First-principles data

LAK on r2SCAN geometries run on low-density amorphous InGaZnO₄ (4.75 g/cm³), O atom (neighbours Ga at 1.87 Å (which has 4 O), In at 2.13 Å (4 O), In at 2.15 Å (4 O); 3.08 Å from the defect) at an O vacancy (charge +1; the missing O was bonded to 1 In, 1 Ga and 1 Zn; nearest metals Zn at 1.9 Å, In at 2.1 Å, Ga at 2.1 Å, Ga at 3.1 Å and Zn at 3.7 Å) (remark: not checked against measurements; a learned potential made the glass; this form is never the stable one in HSE06) finished: contact hyperfine parameter for O-17 = -106 MHz, ¹⁷O hyperfine tensor eigenvalue closest to zero = -93.0 MHz, principal value of A(¹⁷O) with the second-largest magnitude = -93.0 MHz, principal ¹⁷O hyperfine coupling constant of largest magnitude = -131 MHz